Simulation summary

HSE06 run on Si4O5N2/Si(001), Si dangling bond (backed by three Si, a model of the Pb1 centre) with added F near the interface, at a depth of 1.1 Å in the Si from interface 2 (remark: one site in one model; the site was built around H, so may be tight; a lower structure may be missing; not checked against measurements) finished: binding energy referenced to interstitial fluorine 5.3 Å inside the silicon (positive when bound, Fermi level at the silicon valence band edge) = 1.79 eV, binding energy Eb vs. F_i located 5.3 Å into the Si (EF at mid-gap of Si, positive = bound) = 2.48 eV, binding energy EB in the n-type limit (EF at the Si CBM, reference: F interstitial 5.3 Å into the Si, positive means bound) = 2.62 eV